DFT results

IrKSe₂ (P3̄m1, #164) by G0W0 with spin-orbit coupling => calculated band-gap energy 1.81 eV